GGA-PBEsol gives Li2BeSnS4 in I-4 a Debye temperature (elastic) of 339.6 K.
SevenNet-0 (machine-learned potential) predicts that Ge4AsP3 in I4mm has a Debye temperature (elastic) of 242.4 K.
r²SCAN gives Au2CdZn3AlGaS8 in P1 a Debye temperature (elastic) of 256.5 K.
SevenNet-l3i5 (machine-learned potential) predicts that BaSr3AsBiO in I4mm has a Debye temperature (elastic) of 195.2 K.